Simulation summary

Calculations on orthorhombic Cs2LiGeCl5 [Cmc2_1] with r²SCAN+SOC yield a SOC-induced valence-band spin splitting of 3 meV and an energy separation of the spin-split conduction bands of 0.00 meV. Calculations on tetragonal Cs3Rb2Cl3F2 [I4/mmm] with r²SCAN+SOC yield a SOC-induced valence-band spin splitting of 0.00 meV, a valence-band spin-splitting strength αv of 0.00 eV Å, an energy separation of the spin-split conduction bands of 0.00 meV and a coefficient α of the linear-in-k spin splitting in the conduction band of 0.00 eV Å. Calculations on monoclinic C7H3CdNO4 [P2_1/c] with r²SCAN+SOC yield a SOC-induced valence-band spin splitting of 0.00 meV, a valence-band spin-splitting strength αv of 0.00 eV Å, an energy separation of the spin-split conduction bands of 0.00 meV and a coefficient α of the linear-in-k spin splitting in the conduction band of 0.00 eV Å. Calculations on Sr4PtO6 [R-3c] with r²SCAN+SOC yield a SOC-induced valence-band spin splitting of 0.00 meV, a valence-band spin-splitting strength αv of 0.00 eV Å, an energy separation of the spin-split conduction bands of 0.00 meV and a coefficient α of the linear-in-k spin splitting in the conduction band of 0.00 eV Å. Calculations on cubic ZnSi23 [Pm-3n] with r²SCAN+SOC yield a SOC-induced valence-band spin splitting of 0.00 meV, a valence-band spin-splitting strength αv of 0.00 eV Å, an energy separation of the spin-split conduction bands of 0.00 meV and a coefficient α of the linear-in-k spin splitting in the conduction band of 0.00 eV Å. With r²SCAN+SOC, we obtain for tetragonal Li2PbCdO4 [I-42m] a SOC-induced valence-band spin splitting of 6 meV, an energy separation of the spin-split conduction bands of 0.00 meV and a coefficient α of the linear-in-k spin splitting in the conduction band of 0.09 eV Å. With r²SCAN+SOC, we obtain for LiAcTeO5 [C2/c] a SOC-induced valence-band spin splitting of 0.00 meV, a valence-band spin-splitting strength αv of 0.00 eV Å, an energy separation of the spin-split conduction bands of 0.00 meV and a coefficient α of the linear-in-k spin splitting in the conduction band of 0.00 eV Å. With r²SCAN+SOC, we obtain for TlCuSc2S4 [Cmcm] a SOC-induced valence-band spin splitting of 0.00 meV, a valence-band spin-splitting strength αv of 0.00 eV Å, an energy separation of the spin-split conduction bands of 0.00 meV and a coefficient α of the linear-in-k spin splitting in the conduction band of 0.00 eV Å. With r²SCAN+SOC, we obtain for triclinic C8H8N2O4S2 [P-1] a SOC-induced valence-band spin splitting of 0.00 meV, a valence-band spin-splitting strength αv of 0.00 eV Å, an energy separation of the spin-split conduction bands of 0.00 meV and a coefficient α of the linear-in-k spin splitting in the conduction band of 0.00 eV Å. Calculations on tetragonal Mg(H2PO2)2·6H2O [P4_2/nmc] with r²SCAN+SOC yield a SOC-induced valence-band spin splitting of 0.00 meV, a valence-band spin-splitting strength αv of 0.00 eV Å, an energy separation of the spin-split conduction bands of 0.00 meV and a coefficient α of the linear-in-k spin splitting in the conduction band of 0.00 eV Å. With r²SCAN+SOC, we obtain for cubic AcGaO3 [Pm-3m] a SOC-induced valence-band spin splitting of 0.00 meV, a valence-band spin-splitting strength αv of 0.00 eV Å, an energy separation of the spin-split conduction bands of 0.00 meV and a coefficient α of the linear-in-k spin splitting in the conduction band of 0.00 eV Å. With r²SCAN+SOC, we obtain for monoclinic KGaP2S7 [C2] a SOC-induced valence-band spin splitting of 8 meV and an energy separation of the spin-split conduction bands of 0.00 meV. With r²SCAN+SOC, we obtain for trigonal Ag2HPO4 (silver hydrogen phosphate) [P3_112] a SOC-induced valence-band spin splitting of 24 meV and an energy separation of the spin-split conduction bands of 0.00 meV. With r²SCAN+SOC, we obtain for cubic PaIrSn [F-43m] a SOC-induced valence-band spin splitting of 380 meV and an energy separation of the spin-split conduction bands of 0.00 meV. Calculations on orthorhombic ordered RbI0.8Br0.2 [Immm] with r²SCAN+SOC yield a SOC-induced valence-band spin splitting of 0.00 meV, a valence-band spin-splitting strength αv of 0.00 eV Å, an energy separation of the spin-split conduction bands of 0.00 meV and a coefficient α of the linear-in-k spin splitting in the conduction band of 0.00 eV Å. With r²SCAN+SOC, we obtain for trigonal Rb3As2Cl9 [P-3m1] a SOC-induced valence-band spin splitting of 0.00 meV, a valence-band spin-splitting strength αv of 0.00 eV Å, an energy separation of the spin-split conduction bands of 0.00 meV and a coefficient α of the linear-in-k spin splitting in the conduction band of 0.00 eV Å. With r²SCAN+SOC, we obtain for AgBi3Se5 [C2/m] a SOC-induced valence-band spin splitting of 0.00 meV, a valence-band spin-splitting strength αv of 0.00 eV Å, an energy separation of the spin-split conduction bands of 0.00 meV and a coefficient α of the linear-in-k spin splitting in the conduction band of 0.00 eV Å. Calculations on monoclinic SrNbF7 [P2_1/m] with r²SCAN+SOC yield a SOC-induced valence-band spin splitting of 0.00 meV, a valence-band spin-splitting strength αv of 0.00 eV Å, an energy separation of the spin-split conduction bands of 0.00 meV and a coefficient α of the linear-in-k spin splitting in the conduction band of 0.00 eV Å. Calculations on monoclinic YInCl4 [C2/c] with r²SCAN+SOC yield a SOC-induced valence-band spin splitting of 0.00 meV, a valence-band spin-splitting strength αv of 0.00 eV Å, an energy separation of the spin-split conduction bands of 0.00 meV and a coefficient α of the linear-in-k spin splitting in the conduction band of 0.00 eV Å. Calculations on triclinic YNbON2 [P1] with r²SCAN+SOC yield a SOC-induced valence-band spin splitting of 0.00 meV and an energy separation of the spin-split conduction bands of 0.00 meV. Calculations on monoclinic Bi2ZnTiO6 (bismuth zinc titanate) [Cm] with r²SCAN+SOC yield a SOC-induced valence-band spin splitting of 0.00 meV, an energy separation of the spin-split conduction bands of 66 meV and a coefficient α of the linear-in-k spin splitting in the conduction band of 0.77 eV Å. With r²SCAN+SOC, we obtain for TeS [P212121] a SOC-induced valence-band spin splitting of 22 meV, a valence-band spin-splitting strength αv of 0.32 eV Å and an energy separation of the spin-split conduction bands of 26 meV. Calculations on tetragonal K2GaI5 [I4mm] with r²SCAN+SOC yield a SOC-induced valence-band spin splitting of 140 meV, an energy separation of the spin-split conduction bands of 0.00 meV and a coefficient α of the linear-in-k spin splitting in the conduction band of 0.16 eV Å. Calculations on monoclinic SiTe (silicon monotelluride) [C2] with r²SCAN+SOC yield a SOC-induced valence-band spin splitting of 0.00 meV and an energy separation of the spin-split conduction bands of 68 meV. Calculations on CsCaBi [P4/nmm] with r²SCAN+SOC yield a SOC-induced valence-band spin splitting of 0.00 meV, a valence-band spin-splitting strength αv of 0.00 eV Å, an energy separation of the spin-split conduction bands of 0.00 meV and a coefficient α of the linear-in-k spin splitting in the conduction band of 0.00 eV Å. With r²SCAN+SOC, we obtain for orthorhombic Al2O3 (aluminum oxide) [Cmc2_1] a SOC-induced valence-band spin splitting of 14 meV, a valence-band spin-splitting strength αv of 0.10 eV Å and an energy separation of the spin-split conduction bands of 0.00 meV. Calculations on cubic HgIn2S4 (mercury indium sulfide) [Fd-3m] with r²SCAN+SOC yield a SOC-induced valence-band spin splitting of 0.00 meV, a valence-band spin-splitting strength αv of 0.00 eV Å, an energy separation of the spin-split conduction bands of 0.00 meV and a coefficient α of the linear-in-k spin splitting in the conduction band of 0.00 eV Å. Calculations on orthorhombic Cs5NbS4F2 [Amm2] with r²SCAN+SOC yield a SOC-induced valence-band spin splitting of 0.00 meV and an energy separation of the spin-split conduction bands of 1 meV. Calculations on orthorhombic Ca3TeO4Br2 [Amm2] with r²SCAN+SOC yield a SOC-induced valence-band spin splitting of 17 meV, an energy separation of the spin-split conduction bands of 4 meV and a coefficient α of the linear-in-k spin splitting in the conduction band of 0.16 eV Å. Calculations on monoclinic RbPbPO4 [P2_1/m] with r²SCAN+SOC yield a SOC-induced valence-band spin splitting of 0.00 meV, a valence-band spin-splitting strength αv of 0.00 eV Å, an energy separation of the spin-split conduction bands of 0.00 meV and a coefficient α of the linear-in-k spin splitting in the conduction band of 0.00 eV Å. Calculations on orthorhombic TlSrRhF6 [Imma] with r²SCAN+SOC yield a SOC-induced valence-band spin splitting of 0.00 meV, a valence-band spin-splitting strength αv of 0.00 eV Å, an energy separation of the spin-split conduction bands of 0.00 meV and a coefficient α of the linear-in-k spin splitting in the conduction band of 0.00 eV Å. With r²SCAN+SOC, we obtain for monoclinic Cs2Hg3F8 [C2/m] a SOC-induced valence-band spin splitting of 0.00 meV, a valence-band spin-splitting strength αv of 0.00 eV Å, an energy separation of the spin-split conduction bands of 0.00 meV and a coefficient α of the linear-in-k spin splitting in the conduction band of 0.00 eV Å.